Experiment gives GaP0.8As0.2 (alloy, F-43m) a band gap of 2.06 eV (polycrystal, indirect, photovoltaic and luminescence).
Q: What does HSE06 give for tetragonal ordered GaP0.8As0.2 in #119?
A: The computed band gap is 2.2 eV.

Task: estimate the HSE06 result for Ca2AgGa5 in Cmcm.
Answer: computed band gap 0.0 eV